Calculated properties

YNi6Ga4 (P-6m2)
functional: r²SCAN
magnetic moment: 0.0 μB/atom

YNi4In (F-43m), (100) surface
functional: PET-MAD, on structures that it relaxed and DFT didn't
remark: on (100), nearest to Ni
barrier to splitting adsorbed NH3 by a learned potential, which relaxed the structures: 0.80 eV
transition-state energy for splitting NH3 by a learned potential, which relaxed the structures: -0.28 eV
energy of NH3's fragments side by side by a learned potential, which relaxed the structures: -1.29 eV

monoclinic Ni2SnTe2Se (No. 4)
functional: r²SCAN
calculated band gap: 0.0 eV

tetragonal NaAlGeO4 (No. 82)
functional: r²SCAN
magnetic moment: 0.0 μB/atom

tetragonal W23Re3GeAs (No. 99)
functional: r²SCAN
magnetic moment: 0.0 μB/atom

tetragonal Re3TcGa2Al2Si4 (No. 99)
functional: HSE
calculated least direct gap: 1.36 eV
calculated band gap with spin-orbit coupling: 0.85 eV

tetragonal Cu5AlS4 (No. 82)
functional: r²SCAN
volume: 20 Å³/atom

cubic cesium potassium antimonide (CsK2Sb) (No. 216)
functional: HSE06+D3
formation energy: -0.5 eV/atom

monoclinic YMgF5 (No. 15)
functional: GGA-PBEsol
density: 3.52 g/cm³

tetragonal Mn10B4AsP (No. 97)
functional: r²SCAN
magnetic moment: 1.3 μB/atom

Hf2V2WO12 (Pbcn)
functional: HSE
calculated band gap: 4.7 eV

cubic Ca6ZrO8 (No. 225), (311) facet
functional: r²SCAN
surface energy: 1.4 J/m2

orthorhombic Ni2ZnGe3 (No. 20), (110) facet, non-spin-polarized
functional: r²SCAN
surface energy: 1.2 J/m2

hexagonal ThCuBe (No. 194)
functional: r²SCAN
volume: 19 Å³/atom

PmAlO3 (R-3c)
functional: r²SCAN
density: 6.96 g/cm³
energy above competing phases: -78 meV/atom

trigonal ordered Ge0.75Si0.25O2 (No. 154)
functional: HSE
calculated band gap: 5.9 eV